Calculated properties

We ran HSE06 on r2SCAN geometries on an O atom (bonded to 3 Ga; 3.36 Å from the defect) at interstitial H (charge -1; as a hydroxyl; nearest metals Ga at 2.4 Å, Ga at 2.6 Å, Zn at 2.7 Å, Ga at 3.0 Å and Ga at 3.2 Å) in amorphous gallium-zinc oxide (5:1 Ga:Zn) (remark: such values missed their lab check; a learned potential made the glass; metals trap two of the electrons; includes a lasting rearrangement of the glass) and found that its ¹⁷O quadrupole coupling C_Q (eQV_zz/h) is 5.20 MHz.

When an O atom (bonded to 2 Ga and 1 Zn; 2.94 Å from the defect) at an O vacancy (charge +2; the missing O was bonded to 1 Ga and 3 Zn; nearest metals Zn at 2.0 Å, Zn at 2.1 Å, Zn at 2.1 Å, Ga at 2.5 Å and Zn at 3.2 Å) in a-In–Ga–Zn–O with cation ratio In:Ga:Zn = 1:3:6 is calculated with r2SCAN (remark: such values missed their lab check; a learned potential made the glass), the ¹⁷O quadrupole coupling C_Q (eQV_zz/h) is 6.65 MHz and the asymmetry parameter of the nuclear quadrupole interaction is 0.18.

When an O atom (of a hydroxyl; neighbours Ga at 1.99 Å (which has 5 O), Ga at 2.04 Å (5 O), Ga at 2.04 Å (5 O); H at 1.011 Å; 1.01 Å from the defect) at interstitial H (charge -1; as a hydroxyl; nearest metals Ga at 2.4 Å, Ga at 2.5 Å, Ga at 2.6 Å, Ga at 2.6 Å and Ga at 2.9 Å) in amorphous Ga2O3 (a-Ga2O3) is calculated with r2SCAN (remark: such values missed their lab check; a learned potential made the glass; metals trap two of the electrons; includes a lasting rearrangement of the glass), the ¹⁷O quadrupole coupling C_Q (eQV_zz/h) is -3.82 MHz and the asymmetry parameter of the nuclear quadrupole interaction is 0.63.

When an O atom (bonded to 3 In and 1 Zn; 2.58 Å from the defect) at an O vacancy (charge +2; the missing O was bonded to 4 In; nearest metals In at 2.1 Å, In at 2.2 Å, In at 2.5 Å, In at 2.6 Å and Zn at 3.4 Å) in amorphous In-Ga-Zn oxide (In:Ga:Zn = 10:1:1) is calculated with LAK on r2SCAN geometries (remark: such values missed their lab check; a learned potential made the glass; the sign means little, as η is near 1), the ¹⁷O quadrupole coupling C_Q (eQV_zz/h) is -2.44 MHz.